Calculated properties

crystal; space group; functional; volume [Å³ per atom]
Ca4MgGa; #15; r2SCAN; 34
Cu3BS4; #121; r2SCAN; 16